Computed values

formula, symmetry, method, conduction-band density-of-states effective mass [m_0], effective density of states in the conduction band at 300 K [per cm³], gap to the next-higher conduction band [eV], effective hole mass [m_0], hole density-of-states effective mass [m_0], effective DOS N_v (T = 300 K) [per cm³]
C7H4N2F2, "P-1, No. 2", r2SCAN+rVV10, 9.0, 6.8e+20, 0.03, 27, 15, 1.5e+21